Simulation summary

Within DFT-r2SCAN, a RuO2(100) slab [#12] (13.8 Å film) is found to have a surface energy γ of 1.26 J m-2.

Within DFT (LDA), a MoCS(010) slab [#36] (10.1 Å film) (remark: doubtful: it includes the strain energy of another functional's geometry) is found to have a surface energy γ of 0.14 J m-2.

Within DFT-r2SCAN, a Fr3As(0001) slab [#194] (17.0 Å film) is found to have a surface energy γ of 0.15 J m-2.

a Mg8Pd2Sn3(100) slab [#65] (13.0 Å film) was studied in OFR2 (remark: doubtful: it includes the strain energy of another functional's geometry), where its surface energy γ equals 0.59 J m-2.

a W2B(101) slab [#140] (7.2 Å film) was studied in DFT-PBEsol, where its surface energy γ equals 3.70 J m-2.

Within MACE-MPA-0 (machine-learned potential), a Sr4Bi2O(100) slab [#107] (9.9 Å film) (remark: doubtful) is found to have a surface energy γ of 0.57 J m-2.

a WRh5(010) slab [#38] (6.8 Å film) was studied in DFT-PBEsol, where its surface energy γ equals 3.12 J m-2.

Within DFT-HSE06, the (101) surface of U3Si [I4/mcm] (9.7 Å film) (remark: doubtful: it includes the strain energy of another functional's geometry) is found to have a surface energy γ of 1.80 J m-2.

Within PET-OMat-S+D3(BJ) (machine-learned potential), a Na2SrCoO4(100) slab [#82] (14.2 Å film) is found to have a surface energy γ of 0.94 J m-2.

The (11-20) surface of Ga5N2As2Sb [R3m] (3.7 Å film) was studied in r2SCAN+D3(BJ), where its surface energy γ equals 0.21 J m-2.

a La2AgIn3(11-20) slab [#156] (4.9 Å film) was studied in DFT-r2SCAN, where its surface energy γ equals 1.01 J m-2.

an In2Ga2BAs5(11-20) slab [#160] (4.0 Å film) was studied in DFT-r2SCAN, where its surface energy γ equals 0.35 J m-2.

a body-centered cubic Sr(111) slab (8.1 Å film) was studied in PET-OMAD-S (machine-learned potential), where its surface energy γ equals 0.39 J m-2.

The (100) surface of BaNiO2 [Cmcm] (11.3 Å film) was studied in PET-MAD-S 1.6 (machine-learned potential), where its surface energy γ equals 1.30 J m-2.

a BaSrMgAs2(110) slab [#36] (13.1 Å film) was studied in DFT-HSE06, where its surface energy γ equals 0.87 J m-2.

a PbS2(010) slab [#58] (10.5 Å film) was studied in MS2 (remark: doubtful: it includes the strain energy of another functional's geometry), where its surface energy γ equals 0.20 J m-2.